Computed values

Calculations on interstitial F at the Σ9 (221)[1-10] symmetric tilt grain boundary in CsCl-type NiAl (most stable interstitial site, one solute atom per 0.74 nm²) with DFT-r2SCAN (remark: not checked against measurements) yield a segregation energy from an interstitial site in bulk NiAl (negative if bound) of -2.27 eV.

Calculations on the interfacial nitrogen interstitial in coincidence-matched NiAl(110)/Ru(0001) (most favorable interstitial site, one solute per 0.93 nm² of interface, 8:15 coincidence of surface cells, twist angle 30°, in-plane strains of -0.2% and -2.2% in Ru) with DFT-r2SCAN (remark: not checked against measurements; an idealized interface, with no sites tried inside the Ru) yield a segregation energy from an interstitial site in bulk NiAl (negative if bound) of -1.04 eV.

With DFT-r2SCAN, we obtain for interstitial B at the coincidence interface of NiAl(110) with bcc Ta(110) (one solute atom per 0.70 nm², matched at 2:3 surface cells, rotated by 0°, Ta strained by 0.1% and 0.1%) (remark: not checked against measurements; an idealized interface, with no sites tried inside the Ta) a segregation energy from an interstitial site in bulk NiAl (negative if bound) (most stable site) of -4.14 eV.